Calculated properties

According to r²SCAN, a sheet of Zn2PBr (two layers, turned 180°, Br over Zn) has a calculated smallest direct gap of 0.446 eV.
At the LDA level, a sheet of MoSe2 shows an ionization energy of 5.57 eV.
At the rVV10 level, InGaAsBi (Pmm2) shows a density of states within about 0.4 eV of the Fermi level of 0.132 states/eV per atom.
At the PBE+D3(BJ) level, a sheet of Sb2Se2Te (two layers, parallel, Se over Se) shows a calculated band gap of 0.35 eV.
According to PBE+D3(BJ), ZrSnS2TeSe (P3m1) (superlattice with a 1 + 1 repeat) has a density of states within about 0.4 eV of the Fermi level of 0.295 states/eV per atom.
At the LDA level, InAlN2 (P3m1) shows a volume of 12.6 Å³/atom.
At the GGA-PBE level, SrGaSi (Pmma) (superlattice with a 1 + 1 repeat) shows a volume of 24.2 Å³/atom.
According to GGA-PBEsol, Ti2AlN (P6_3/mmc) has a volume of 12.9 Å³/atom.
At the WC level, ordered Al0.5Ga0.5P (P-4m2) (superlattice with a 1 + 1 repeat) shows a shear modulus (Hill average) of 48.37 GPa, a Young's modulus (Hill average) of 121.5 GPa, a Poisson's ratio (Hill average) of 0.256, a Vickers hardness (empirical estimate) of 7.304 GPa, a longitudinal speed of sound in a polycrystal of 6.798 km/s and a transverse speed of sound in a polycrystal of 3.893 km/s.
According to PET-OMat-S (machine-learned potential), Pd3CoSe2Te2 (P3m1) has a volume of 19.4 Å³/atom.
According to GGA-PBE, RhPt (P4/mmm) (3 + 3 superlattice) has a volume of 14.8 Å³/atom.
According to PBE+D3(BJ), a 2D slab of VPO3 (180°-twisted bilayer, O-on-O stacking) (remark: doubtful: the cells may be in different spin or electronic states, so their differences needn't come from the stated change) has a lattice constant a of 5.001 Å, a mean distance to the nearest neighbour of 1.692 Å and a height between the outermost atoms of 8.697 Å.
At the LDA level, SnPbCSi (Pmm2) (1 + 1 superlattice) shows a density of states within about 0.4 eV of the Fermi level of 0.234 states/eV per atom.
According to PBE+D3(BJ), Cs2MgCdBr6 (P-6m2) (superlattice with a 2 + 2 repeat) (remark: doubtful: it includes the strain energy of another functional's geometry) has an energy of formation of -1.69 eV/atom.
At the GW (G0W0@PBE) level, W2S3Se (P3m1) (remark: doubtful) shows a calculated band gap of 1.28 eV.
At the HSE06@PBE level, a sheet of InGaS2 (two layers, parallel, S over S) shows a calculated band gap of 2.37 eV.